Relaxed structures from a DFT study of the reaction CH3* → CH2* + H* on Al-terminated Al3Ti(110) precovered with 8.6 CH3 per nm²

They can include metastable forms and reference structures, such as a clean host or a free molecule. Learned potentials proposed many of the starting structures, and made any amorphous part.

A slab (Al66C12H36Ti18), relaxed in rev-vdW-DF2 with the first 48 atoms held:
132
Lattice="10.842 0 0 -2.7105 12.9145 0 0 0 25" pbc="T T F"
Al 1.355 2.152 6
Al 4.066 2.152 6
Al 6.776 2.152 6
Al 9.487 2.152 6
Al -1.355 6.457 6
Al 1.355 6.457 6
Al 4.066 6.457 6
Al 6.776 6.457 6
Al -1.355 10.762 6
Al 1.355 10.762 6
Al 4.066 10.762 6
Al 6.776 10.762 6
Al 0 0 7.355
Ti 2.711 0 7.355
Al 5.421 0 7.355
Ti 8.132 0 7.355
Ti 0 4.305 7.355
Al 2.71 4.305 7.355
Ti 5.421 4.305 7.355
Al 8.132 4.305 7.355
Al 0 8.61 7.355
Ti 2.711 8.61 7.355
Al 5.421 8.61 7.355
Ti 8.131 8.61 7.355
Al 1.355 2.152 8.71
Al 4.066 2.152 8.71
Al 6.776 2.152 8.71
Al 9.487 2.152 8.71
Al -1.355 6.457 8.71
Al 1.355 6.457 8.71
Al 4.066 6.457 8.71
Al 6.776 6.457 8.71
Al -1.355 10.762 8.71
Al 1.355 10.762 8.71
Al 4.066 10.762 8.71
Al 6.776 10.762 8.71
Ti 0 0 10.066
Al 2.711 0 10.066
Ti 5.421 0 10.066
Al 8.132 0 10.066
Al 0 4.305 10.066
Ti 2.71 4.305 10.066
Al 5.421 4.305 10.066
Ti 8.132 4.305 10.066
Ti 0 8.61 10.066
Al 2.711 8.61 10.066
Ti 5.421 8.61 10.066
Al 8.131 8.61 10.066
Al 4.053 6.513 11.338
Al 1.34 2.132 11.408
Al 4.085 2.184 11.355
Al 9.431 2.168 11.444
Al -1.326 6.442 11.445
Al 6.781 6.463 11.408
Al -1.364 10.717 11.356
Al 1.379 10.749 11.419
Al 4.117 10.747 11.428
Al 6.743 2.173 11.591
Al 1.375 6.454 11.602
Al 6.8 10.744 11.57
Ti 8.135 0.012 12.735
Ti -0.019 4.236 12.689
Ti 2.783 8.655 12.749
Ti 0.001 12.889 12.749
Al 0.018 0.128 12.832
Al 2.674 4.192 12.831
Ti 5.335 4.365 12.755
Al 5.474 8.524 12.799
Ti 8.208 8.566 12.771
Al 0.049 8.67 12.835
Al 8.099 4.423 12.864
Al 2.687 12.75 12.857
Al 4.195 2.053 13.932
Al 3.914 6.395 13.895
Al -1.456 10.857 13.937
Al 1.374 2.075 14.229
Al 9.33 2.306 14.244
Al -1.143 6.36 14.192
Al 6.723 6.463 14.21
Al 1.295 10.746 14.248
Al 4.332 10.717 14.18
H 5.46 4.327 14.828
H 8.132 8.523 14.808
H 2.586 8.628 14.825
Al 6.897 0.696 14.9
Al 6.666 12.298 14.918
Al 0.98 4.756 14.988
C 2.799 7.549 15.087
C 8.274 9.618 15.077
C 5.234 3.266 15.158
H 1.821 7.147 15.375
H 7.278 9.932 15.414
H 6.185 2.929 15.59
H 4.542 3.435 16.003
H 3.409 7.652 16
H -1.928 9.537 15.973
H 5.225 9.246 16.129
C 4.585 10.144 16.111
H 2.021 0.615 16.244
C 1.756 1.684 16.186
C 9.049 2.809 16.192
C 6.489 6.486 16.217
C -0.993 6.793 16.171
H 8.19 3.499 16.271
C 1.1 10.65 16.256
H -0.107 7.418 16.376
H 9.93 3.37 16.543
H 5.451 6.261 16.513
H 8.971 7.361 16.504
H 3.615 9.864 16.545
H 2.609 2.254 16.583
H 1.255 9.624 16.627
H 0.096 10.973 16.576
H 7.131 5.723 16.686
H 6.753 7.461 16.656
H 5.164 0.689 16.822
C 6.264 0.658 16.781
H 0.895 1.869 16.846
H 2.795 4.687 16.833
C 1.716 4.907 16.822
H -0.932 5.898 16.81
H 5.033 10.887 16.783
H 1.825 11.308 16.759
C 7.229 12.244 16.819
H 8.888 1.987 16.903
H -2.615 12.682 16.956
H 1.572 5.911 17.246
H 7.252 11.22 17.216
H 3.882 12.655 17.291
H 6.642 1.517 17.357
H 6.524 12.821 17.439
H 1.227 4.187 17.496
